At the LAK on r²SCAN geometries level, an O atom (bonded to 2 In and 1 Ga at 1.85 to 2.14 Å) (the lower in coupling of 2 such) in a-InGaZnO4 cooled at a rate of 270 × 10¹² K/s (undefected host, quenched structure no. 5) (remark: such values missed their lab check; a learned potential made the glass) shows a quadrupole coupling C_Q of ¹⁷O of 4.00 MHz.